Calculations on CaFeNiAs2 (space group I-4m2) with GGA-PBEsol (remark: not the ground state) yield a compression modulus of 90 GPa. With SevenNet-0+D3(BJ) (machine-learned potential), we obtain for CuAsF5 (space group C2/c, No. 15) (remark: not the ground state) a compression modulus of 21 GPa. Calculations on La3Au2 (space group Fmmm, No. 69) with GGA-PBEsol yield a compression modulus of 51 GPa. With GGA-PBEsol, we obtain for SrMgPdAg (space group R3m) a compression modulus of 44 GPa. With MACE-MPA-0 (machine-learned potential), we obtain for Mg2Cd6TeSSe6 (space group P1) a compression modulus of 40 GPa. With GGA-PBEsol, we obtain for ThCuAsO (space group P4/nmm, No. 129) a compression modulus of 140 GPa. Calculations on CsTiSe2 (space group C2/c, No. 15) with GGA-PBEsol yield a compression modulus of 15 GPa. With PET-OMAD-S (machine-learned potential), we obtain for Mg2Rh5B4 (space group Fmmm, No. 69) a compression modulus of 164 GPa. With GGA-PBEsol, we obtain for Cu2HgSiS4 (space group I-42m) a compression modulus of 85 GPa. Calculations on Mg2MnSe3 (space group Imm2, No. 44) with GGA-PBEsol (remark: not the ground state) yield a compression modulus of 51 GPa. With MACE-MPA-0 (machine-learned potential), we obtain for NaGeBiTe3 (space group P3m1, No. 156) a compression modulus of 31 GPa. With GGA-PBEsol, we obtain for LiSi2As3 (space group Imm2, No. 44) a compression modulus of 55 GPa. With GGA-PBEsol, we obtain for Ti3Pt2NiGe3 (space group P3m1) a compression modulus of 163 GPa. Calculations on antiperovskite Na3SeH with HSE yield a compression modulus of 29 GPa. With r²SCAN, we obtain for SrCaRhAgN (space group Pmmm, No. 47) a compression modulus of 74 GPa. With HSE, we obtain for PtNi3Ge2 (space group P4mm, No. 99) a compression modulus of 194 GPa.